{"formula": "CdI₂-type ZnBr₂ layer stacked antiparallel on ZrS₂ in the AbC BaC configuration", "case": "registry given bottom first, anions in caps, strained to a shared lattice constant a", "xc": "HSE06-D3(BJ) on r2SCAN+rVV10 geometries", "remark": "not checked against measurements", "change in electrostatic potential from the bottom vacuum to the top vacuum [mV]": 45.7}
{"formula": "zinc blende SiGe", "case": "silver-for-silicon substitution (Ag_{Si}), ordered alloy, total magnetic moment 2 μB for q = +1 and 1 μB for q = 0", "xc": "DD-r2SCAN", "remark": "the spin is unsure; such values missed their lab check", "Franck–Condon relaxation energy in charge state +1 after a vertical transition from charge state 0 [eV]": 0.04, "dimensionless Huang–Rhys coupling constant S for the defect relaxing in charge state +1 from its charge 0 geometry": 2.5, "1D effective phonon energy ħΩ, charge +1, +1/0 CCD [meV]": 15, "Franck–Condon relaxation energy in charge state 0 after a vertical transition from charge state +1 [eV]": 0.04, "dimensionless Huang–Rhys coupling constant S for the defect relaxing in charge state 0 from its charge +1 geometry": 2.6, "1D effective phonon energy ħΩ, charge 0, +1/0 CCD [meV]": 14}
{"formula": "hydrogenated amorphous silicon carbonitride (SiCN:H) with 21% H (modelled as Si46N32C26H28)", "case": "reaction Si-H + HBr → Si-Br + H2 of one molecule with one Si-H bond, at one 1.49 Å bond picked for a low product, with the attacked Si bonded to 1 H, 2 N and 1 C, and the leaving H to 1 Si, with the molecule beside it, before it reacts", "xc": "r2SCAN+rVV10", "remark": "the glass is a bond-switching model", "interatomic distance from the attacked Si center to the leaving-group H [Å]": 1.49, "Si–Br distance (attacked atom to the molecule's Br) [Å]": 3.97, "r(Br_mol···H_transferred) [Å]": 1.46, "distance between the leaving H and the transferred H [Å]": 1.30}
{"formula": "W(110) (clean)", "case": "band of the umbrella of CH3 bonded to Si and W (mixed with the antisymmetric deformation of CH3 bonded to Si and W; 2 modes per cell) at the reacting site after the step SiMe3(NMe2) → SiMe3* + NMe2*, 1.1 nm² per periodic cell", "xc": "PBEsol", "remark": "not checked against measurements; the product may have lower forms", "infrared intensity per cell for polarization perpendicular to the surface [km/mol]": 3.7}